Simulation summary

## non-crystalline InGaZnO₄ carrying 6.9 OH per nm² of surface, N atom (in C8H23N2Si; bonded to H, 2 C and Si; donating an H bond to O) of reacted SiH2(NEt2)2 (turned into C8H23N2Si (with H from the slab, on Ga and O)), surface coverage 0.43 nm⁻²
r2SCAN ΔSCF on r2SCAN+rVV10 geometries results
remark: its lab check passed, but had no case like this; one small patch, and a learned potential made the glass; the surface is metastable, as it has a lower form; other products may be lower
binding energy Eb of the nitrogen 1s level with respect to the vacuum level of the surface without adsorbates (calibrated to one measured line): 404.39 eV

## amorphous indium gallium oxide with an atomic In:Ga ratio of 1:2, In atom (bonded to 5 O; to 6 O without the defect; 2.54 Å from the defect) at interstitial H (charge -1; as a hydroxyl; nearest metals Ga at 2.3 Å, In at 2.5 Å, In at 2.5 Å, In at 2.8 Å and Ga at 3.1 Å)
r²SCAN results
remark: not checked against measurements; a learned potential made the glass; metals trap two of the electrons, and in HSE06 such forms are almost never as stable as charge +1; includes a lasting rearrangement of the glass; without the cell's charged background, about 0.2 eV higher per unit of positive charge; with the core hole its sign may differ
initial-state chemical shift of the In 1s binding energy from its mean in the defect-free film: -0.09 eV
change in the atom's initial-state In 1s binding energy on introducing the defect: 0.61 eV